Computed values

formula  symmetry  system  method  remark  A_iso(⁶⁹Ga) [MHz]  ⁶⁹Ga anisotropic hyperfine parameter b (A∥ = a + 2b) [MHz]
wurtzite GaN  P63mc  interstitial Co, charge +2, spin 3/2, about C3v symmetry, nucleus: Ga with 4 N at 1.84 to 2.09 Å and 1 Co at 2.33 Å, 2.33 Å from the atom with the most spin, mean of 3 alike  PBEsol on HSE06 geometries  the isotropic part lacks core polarization  -18.5  0.97